Simulation summary

r2SCAN+rVV10 with HSE06 band edges run on single-layer SnSe₂ contacted by Ga(010) (remark: the sheet didn't stay whole; this method failed a lab check: a barrier's change between two contacts, against spectra) finished: electron barrier = 0.324 eV, hole barrier = 1.111 eV
r2SCAN run on crystalline W₃MoN₄ in contact with amorphous Al₂O₃, with 7 O/nm² at the interface (remark: a learned potential made the glass) finished: work function of the parted electrode = 5.000 eV
r2SCAN+rVV10 with HSE06 band edges run on single-layer MoS₂ contacted by TaN(100) (remark: this method failed a lab check: a barrier's change between two contacts, against spectra) finished: electron barrier = 0.364 eV, hole barrier = 1.713 eV
r2SCAN+rVV10 run on hexagonal ZrB₂(101̄1)/hexagonal WC(101̄0) finished: work of separation = 4.31 J/m², shortest distance across = 1.61 Å, contact potential = -1.28 eV